First-principles data

At the HSE06 level, a Si atom (bonded to 1 H at 1.47 Å and 3 O at 1.63 to 1.65 Å; 1.6 Å from the defect's centre; 2.6 Å into the amorphous SiO2 from the interface) at an O dangling bond (backed by one Si) (charge +1; 4.2 Å into the amorphous SiO2 from the interface) in a stack of (111)Si/SiO₂ structure (remark: one small model of the interface; atoms move off their sites; the defect has rebonded away from its first site) shows a q_IAO(Si) in the ground state of 1.59 e.